Calculated properties

formula, symmetry, case, theory, remark, result
I2O15S4, P1, "Se(I) defect (site 1 of 2), dopant: Se, 16.7%", r2SCAN+D3(BJ), -, net spin moment of the cell 1 μB
auricupride (AuCu3), -, "Al(Cu) defect, site fraction 1/24", AM05, doubtful, density of states within about 0.4 eV of the Fermi level 0.306 states/eV per atom
V-Mo-Fe compound V5MoFe4, P4/mmm, "(110) slab, d_slab = 4.1 Å", r2SCAN meta-GGA, doubtful, density of states within about 0.2 eV of the Fermi level 0.850 states/eV per atom; spin polarisation near the Fermi level 18.06 %; largest spin moment on one atom 2.658 μB
copper aluminum tin selenide CuAlSnSe4, Imma, "neutral V(Se) defect (next to 2 Al, 1 Cu and 1 Sn), 28 atoms per supercell, pure elements as reference", r2SCAN meta-GGA, -, formation energy 2.16 eV
scandium titanium antimonide Sc4TiSb5, -, "thin (001)-oriented layer, approx. thickness: 14 Å, orientation: {100} (parent cubic basis), substitution: Y for outermost Sc", DFT (PBEsol), -, density of states within about 0.2 eV of the Fermi level 0.405 states/eV per atom
ordered Mg0.5Cd0.5S, P3m1, "Mn(Cd) defect (site 2 of 3), site fraction 1/9", mTASK, -, net spin moment of the cell 4.923 μB; largest spin moment on one atom 4.557 μB
Nb-Pd-Ag compound NbPd14Ag, P4/mmm, "Fe(Pd) defect (site 1 of 5), site fraction 1/28", DFT-LDA, doubtful: it includes the strain energy of another functional's geometry, substitution energy -0.07 eV
Ba-Sr-Pt compound Ba3Sr2Pt, -, "thin (100)-oriented layer, thickness ≈ 9 Å, indices referred to the ordered cell", DFT (PBEsol), -, density of states within about 0.2 eV of the Fermi level 0.951 states/eV per atom
ordered Na0.75Li0.25BC, P-6m2, -, RPA@r2SCAN, doubtful: the cell and its end members may not have kept one structure, energy of mixing from NaBC and LiBC in the P-6m2 structure 20.32 meV/atom
Fe-Pd-Ni compound Fe4PdNi7, Cmmm, -, EAM (force field), -, transverse speed of sound in a polycrystal 2.430 km/s; elastic Debye temperature 359.5 K
copper zinc oxide Cu2ZnO4, Fd-3m, -, r2SCAN meta-GGA, -, lattice constant a 8.282 Å; density 5.997 g/cm³; mean distance to the nearest neighbour 1.960 Å; mean distance from Zn to its 4 nearest neighbours 1.951 Å
BaPd2Au4, I4/mmm, "neutral Au-on-Ba antisite, 28-atom cell", r2SCAN meta-GGA, -, mean outward shift of the defect site's first shell of neighbours -0.049 Å; largest shift of a host atom 0.313 Å